DFT results

compound; space group; system; method; result
FeB; P-6m2; +2.25% biaxial strain in the (11-20) plane; HSE; lowest optical phonon at the zone centre (negative if imaginary) 525.3 cm⁻¹
RbCa2O6At; R-3, rhombohedral; -; r2SCAN+D3(BJ)-ATM; "lowest optical phonon at the zone centre (negative if imaginary) 64.99 cm⁻¹; mean electronic relative permittivity 3.307; long-wavelength refractive index (mean over directions) 1.819"